First-principles data

initially bare Rh(111), after adsorbing 1.3 Br per nm², removal of one surface atom as Rh(g), 0.75 nm² cell by rev-vdW-DF2//r²SCAN+rVV10 (remark: not checked against measurements; an upper bound; its electronic state is in doubt; r2SCAN+rVV10's magnetism here may be an artefact) -> removal energy of the most easily removed site found, with surface species providing any ligands 7.32 eV
aqueous oxidation of the Si-Si bond of SiH(NH2)2-SiH3 (a cluster model of silicon-rich nitride) by H2O2, with 3 extra water molecules treated explicitly, 1 mol L⁻¹ etchant, oxidation via a multistep mechanism by ωB97M-V/C-PCM//B3LYP-D4 (remark: this method missed its lab check; the change with temperature is unreliable; rough, as its top isn't a saddle) -> log₁₀(k_TST/s⁻¹) per bond (80 °C, [etchant] = 1 M) 1.8
hexagonal La₂O₃ with a bare (0001) surface, F atom (in F4S; bonded to S; F-S 1.63 Å) of reacted SF6 (split into F4S (on La) and 2 × F (on La)), at a coverage of 0.83/nm² by r²SCAN ΔSCF on r²SCAN+rVV10 geometries (remark: not checked against measurements; other products may be lower; a little less sure, as it converged slowly) -> F 1s binding energy minus that of F bonded to S in gaseous SF₆ -3.17 eV, final-state effect on the F 1s core-electron binding energy shift from F bonded to S in gaseous SF₆ -1.92 eV
amorphous In-Ga oxide (In:Ga = 1:5), Ga atom (neighbours O at 1.87, 1.88, 1.89 and 2.05 Å; H at 1.74 Å; nearest metal In at 3.02 Å; 1.74 Å from the defect) at an O vacancy holding two H (charge 0; as two H on metals; the missing O was bonded to 1 In and 2 Ga; nearest metals Ga at 2.0 Å, In at 2.0 Å, Ga at 2.4 Å, Ga at 3.0 Å and Ga at 3.2 Å) by r²SCAN ΔSCF (remark: not checked against measurements; a learned potential made the glass) -> gallium 2p core-level binding energy minus its mean value in the film without defects -0.18 eV
amorphous indium gallium zinc oxide with an atomic ratio of In:Ga:Zn = 2:3:1, O atom (of a hydroxyl; neighbours Zn at 2.08 Å (which has 5 O), In at 2.23 Å (6 O), In at 2.28 Å (7 O); H at 0.973 Å; 0.97 Å from the defect) at interstitial H (charge +1; as a hydroxyl; nearest metals Zn at 2.5 Å, In at 2.7 Å, Zn at 2.7 Å, In at 2.8 Å and Ga at 3.1 Å), broadened by 1 eV, energy scale aligned to the experimental peak of ZnO by r²SCAN with a full core hole (remark: not checked against measurements; a learned potential made the glass; includes a lasting rearrangement of the glass) -> cross section at the 1st of 2 maxima in the O K-edge NEXAFS spectrum 1.26 Mb, oxygen K-edge photoabsorption cross section at peak 2 of 2 0.48 Mb
amorphous indium gallium zinc oxide with an atomic ratio of In:Ga:Zn = 4:1:1, In atom (neighbours O at 2.07, 2.11, 2.18 and 2.21 Å; H at 1.98 Å; nearest metal In at 3.26 Å; 1.98 Å from the defect) at an O vacancy holding one H (charge -1; as H on metal; the missing O was bonded to 4 In; nearest metals In at 1.8 Å, In at 2.1 Å, In at 2.5 Å, In at 2.5 Å and Ga at 3.4 Å) by r²SCAN ΔSCF (remark: not checked against measurements; a learned potential made the glass; it may ionize in a larger cell; metals trap two of the electrons, and in HSE06 such forms are almost never as stable as charge +1; without the cell's charged background, about 0.2 eV higher per unit of positive charge) -> indium 3d core-level binding energy minus its mean value in the film without defects 0.25 eV
MoPt2-type WPt₂ by DFT-PBEsol (remark: not checked against measurements) -> ρ₀λ product along a (constant mean free path approximation) 4.97 ×10⁻¹⁶ Ω m², b-axis ρ₀λ figure of merit in the constant-mean-free-path approximation 11.4 ×10⁻¹⁶ Ω m², ρ₀λ product along c (constant mean free path approximation) 18.3 ×10⁻¹⁶ Ω m², direction-averaged ρ₀λ product (constant mean free path approximation) 8.73 ×10⁻¹⁶ Ω m²
pristine GaN (10-10) facet, surface N atom (bonded to 3 Ga, and to Ga of the adsorbate; level with the adsorbate-free surface's top heavy atom) beside intact adsorbed GaMe3, at a coverage of 1.01/nm² by r²SCAN on r²SCAN+rVV10 geometries (remark: at best metastable, as a reacted form is lower) -> initial-state Bader charge of N (no core hole) -1.57 e, Bader charge of N with the core hole (hole charge included) -1.33 e